First-principles data

At the r²SCAN-L level, HgPb₄Se₂Te₃ in No. 160 shows a volume of 32 Å³/atom.

According to r²SCAN+SOC, CaGeSiZn₂ in No. 119 has a near-Fermi-level density of states (DOS, window half-width ≈ 0.2 eV) of 0.164 states/eV per atom.